Calculated properties

* ordered Ge<sub>1.5</sub>Si<sub>1.5</sub>N<sub>4</sub> (space group No. 166): PW91 computed band gap 2.5 eV
* ordered AlP<sub>0.75</sub>As<sub>0.25</sub> (space group No. 115), biaxial ε<sub>∥</sub> = +0.75%, (001) plane: PET-OMat-S+D3(BJ) (machine-learned potential) energy relative to the unstrained cell 0.874 meV/atom, mean in-plane stress, positive in tension 0.885 GPa
* YTaO4 (space group P-4m2): PBEsol hole mass (harmonic mean over directions) 1.331 m_e
* bcc Co: PBEsol net magnetic moment 1.7 μB per atom [lab value: saturation moment per atom = 1.41 μB (bcc)]
* wurtzite BeTe, biaxial ε<sub>∥</sub> = -0.75%, (0001) plane: PBE computed smallest direct gap 2.845 eV [lab value: unstrained BeTe (zinc blende, F-43m): smallest direct gap = 4.1 eV (300 K, optical reflection)]
* GdAuSn (space group No. 216), lattice fixed to that of ScAuSn: MACE-MPA-0 (machine-learned potential) bulk modulus 147 GPa
* Co<sub>2</sub>CuAl<sub>2</sub> (space group No. 166), biaxially strained by -3.6% in the (0001) plane, cell otherwise fixed: PBE (remark: doubtful) net magnetic moment 0.4 μB per atom
* Ba3ZrTi2O9 (space group P4mm): AM05 computed smallest direct gap 2.037 eV
* Hf<sub>3</sub>Co<sub>3</sub>Ge<sub>2</sub>Si (space group No. 174): SevenNet-0 (machine-learned potential) shear modulus (Hill average) 47.64 GPa, Young's modulus (Hill average) 130.3 GPa, elastic constant C11 213.5 GPa, elastic constant C12 126.5 GPa, elastic constant C13 146.6 GPa, elastic constant C33 210.5 GPa
* Pb<sub>2</sub>ZrSnO<sub>6</sub> (space group No. 99): PBE density 8.198 g/cm³, mean distance to the nearest neighbour 2.162 Å, lattice constant a 4.170 Å, mean distance from the Sn site to its first shell of neighbours 2.006 Å
* CsCl-type CsAu: LDA computed smallest direct gap 0.977 eV
* ordered SrHf<sub>0.5</sub>Ti<sub>0.5</sub>O<sub>3</sub> (space group No. 25), +2% [010] uniaxial strain, lateral dimensions fixed: PBE hole mass (harmonic mean over directions) 1.676 m_e
* RhCo (space group No. 166): rSCAN (remark: doubtful: it includes the strain energy of another functional's geometry) formation energy 0.0 eV per atom
* ordered Mg<sub>0.5</sub>Zn<sub>0.5</sub>O (space group No. 115): r2SCAN (remark: without LO-TO splitting) highest zone-center phonon frequency 541 cm⁻¹
* Bi<sub>2</sub>RuAlO<sub>6</sub> (space group No. 148): SevenNet-l3i5 (machine-learned potential) bulk modulus 117 GPa
* TaNbO<sub>5</sub> (space group No. 71): PBE lattice constant a 3.861 Å, lattice constant b 7.767 Å, lattice constant c 13.16 Å, density 5.957 g/cm³, mean distance to the nearest neighbour 1.942 Å, shortest distance from O to its first shell of neighbours 1.908 Å
* CuInGeSe<sub>4</sub> (space group No. 82), biaxial ε<sub>∥</sub> = -1%, (001) plane: AM05 computed band gap 0.7 eV [lab value: unstrained CuInGeSe4 (tetragonal): band gap = 1.26 eV]
* InGa2AlSe6 (space group R3), +2.4% biaxial strain in the (0001) plane: PBEsol energy relative to the unstrained cell 10.87 meV/atom, mean in-plane stress, positive in tension 3.244 GPa
* ordered HfS<sub>0.5</sub>SeTe<sub>0.5</sub> (space group No. 8): LDA (remark: doubtful: it includes the strain energy of another functional's geometry) formation energy -1.3 eV per atom
* Cr<sub>2</sub>FeRuN (space group No. 123), at 3 GPa: PBEsol density of states within about 0.2 eV of the Fermi level 1.176 states/eV per atom
* OsO<sub>3</sub> (space group No. 221): PET-MAD-S 1.6 (machine-learned potential) longitudinal speed of sound in a polycrystal 7.354 km/s, transverse speed of sound in a polycrystal 4.122 km/s, elastic Debye temperature 581.0 K
* Mg<sub>2</sub>LaNi<sub>9</sub> (space group No. 166), biaxially strained by +1% in the (0001) plane, cell otherwise fixed: PBEsol (remark: doubtful) spin polarisation near the Fermi level -24.26 %
* SrCaTi2O6 (space group Imm2): PBEsol volume 11 Å³ per atom
* MgCdZnO3 (space group P3m1), +0.5% biaxial strain in the (0001) plane: r2SCAN volume 13 Å³ per atom
* Cu<sub>2</sub>ScAlO<sub>4</sub> (space group No. 12): PBEsol (remark: doubtful) hole mass (harmonic mean over directions) 5.450 m_e
* MnP-type FeP (space group No. 62), biaxially strained by +3% in the (010) plane, cell otherwise fixed: WC (remark: doubtful) density of states within about 0.2 eV of the Fermi level 0.203 states/eV per atom
* WS3 (space group Pm-3m): PBE+D3(BJ) density of states within about 0.2 eV of the Fermi level 0.630 states/eV per atom, mean Fermi velocity 5.323 10⁵ m/s, energy relative to the P4/nmm structure 42.84 meV/atom
* MgCuPI (space group P4/mmm): PET-OMat-S (machine-learned potential) shear modulus (Hill average) 14.25 GPa, Young's modulus (Hill average) 39.70 GPa, elastic constant C11 85.88 GPa, elastic constant C12 84.03 GPa, elastic constant C13 29.02 GPa, elastic constant C33 105.7 GPa
* Fe<sub>4</sub>Co<sub>3</sub>Pt (space group No. 65), uniaxially strained by +1% along [010]: PBE volume 12 Å³ per atom
* CdAlGaS4 (space group I-4), -1% biaxial strain in the (110) plane: mBJ mean electron effective mass 0.32 electron masses
* Br6 K5 Rb1 (space group C2/m): PBE+D3(BJ) volume 36 Å³ per atom
* Rb<sub>2</sub>PdC<sub>2</sub> (space group No. 164): PET-OMat-S+D3(BJ) (machine-learned potential) bulk modulus 34 GPa